Computed values

Nb5Mn (Cmmm) by DFT-PBEsol -> electronic DOS in a window of about ±0.2 eV centered on the Fermi energy 0.949 states/eV per atom
Nb2MnFeIr2Al2 (P-4m2, No. 115) by DFT-r2SCAN -> volume per atom 14.8 Å³ per atom
zinc blende AlN, shear strain of +3% between the [110] and [001] directions by r2SCAN+D3(BJ) -> strain energy E_s 5.700 meV/atom, shear component of the stress tensor 5.921 GPa
CoNi2Cu3Al6 (Pm) by DFT-r2SCAN -> electronic DOS in a window of about ±0.4 eV centered on the Fermi energy 0.267 states/eV per atom, spin polarization P close to the Fermi level -2.61 %, largest on-site spin moment 0.791 μB
MgC2 (P4_2/mnm, No. 136), biaxially strained by +1.6% in the (001) plane, cell otherwise fixed by DFT-PBEsol -> photon energy at which the absorption coefficient reaches 10 μm⁻¹ 4.465 eV, R(589 nm) 15.46 %, refractive index at 589 nm 2.296, extinction coefficient at 589 nm 0.000, refractive index at 193 nm 1.716, extinction coefficient at 193 nm 1.927
InB4NP4 (R3m, No. 160) by AM05 -> electronic DOS in a window of about ±0.2 eV centered on the Fermi energy 0.134 states/eV per atom
In4P3Bi (I-42m, No. 121) by DFT-PBEsol -> bulk modulus B_0 56 GPa
CaAlCuS3 (Cmcm, No. 63) by MACE-MPA-0 (machine-learned potential) -> G_Hill 25.59 GPa, Young's modulus (Voigt–Reuss–Hill average) 67.59 GPa, ν_VRH 0.321, longitudinal sound speed in the polycrystalline material 5.266 km s⁻¹, speed of sound (shear waves, polycrystal) 2.704 km s⁻¹, Debye temperature derived from elastic moduli 344.5 K
SrAg2SnS3Se (P1, No. 1), +1.5% strain applied along the [010] axis by DFT-PBEsol -> strain energy E_s 0.506 meV/atom, axial stress under uniaxial loading (tensile positive) 0.478 GPa
Zr2NbB6 (R-3m, No. 166) by DFT-PBEsol -> volume per atom 9.7 Å³ per atom
SrPbHf2O6 (Imm2, No. 44) by r2SCAN+rVV10 -> electron effective mass 0.47 m₀
Ca3Ta2O3Se4 (P6_3, No. 173), using the Ca3Ta2O3S4 cell parameters by SevenNet-l3i5 (machine-learned potential) -> G_Hill 23.23 GPa, Young's modulus (Voigt–Reuss–Hill average) 63.11 GPa, second-order elastic constant C11 94.14 GPa, second-order elastic constant C12 60.96 GPa, second-order elastic constant C13 59.90 GPa, second-order elastic constant C33 123.8 GPa